Calculated properties

Compound, Space group, Method, Energy of mixing from ZnCdAs4 and ZnHgAs4 in the F222 structure [meV/atom]
Zn2CdHgAs8, C222, r²SCAN, 0.258